reaction Ni(EtCp)* + H* → Ni* + EtCpH* on Al-terminated NiAl(100), EtCpH: 1-ethylcyclopentadiene; rev-vdW-DF2 (remark: the saddle is only one stage's, and another may be higher; DFT didn't follow the whole path; the saddle is mainly another motion than the bond's breaking); breaking Ni-C bond distance at the TS: 2.02 Å; C-H bond length in the transition state (forming bond): 1.11 Å; transition-state imaginary-mode wavenumber with immobile slab atoms, sign dropped: 88 1/cm; transition-state net Bader charge of the adsorbate: -2.99 e; ZPE correction to the forward barrier: 0.01 eV
loss of CH2CHCH2 from adsorbed Ni(CH2CHCH2)2, giving Ni(CH2CHCH2)* and CH2CHCH2*, on Si-terminated NiSi2(111) already carrying 5.2 CH3 per nm², cell cross-section 1.15 nm^2; rev-vdW-DF2 (remark: the barrier may be too high, as the path starts above the reactants' lowest state; the saddle has no imaginary mode on a rigid slab); breaking Ni-C bond distance at the TS: 2.54 Å; transition-state net Bader charge of the adsorbate: -1.25 e; ZPE correction to the forward barrier: -0.04 eV
reaction NiCp(NO)* → Ni(NO)* + (Cp)* on Ni-terminated δ-Ni2Si(100) (axes b < a < c) precovered with 5.7 CH3 per nm², cell cross-section 1.05 nm^2; rev-vdW-DF2 (remark: the layer rearranges into a higher form than its reference, and a lower one may exist); breaking Ni-C bond distance at the TS: 2.56 Å; transition-state imaginary-mode wavenumber with immobile slab atoms, sign dropped: 77 1/cm; transition-state net Bader charge of the adsorbate: -0.20 e; ZPE correction to the forward barrier: -0.06 eV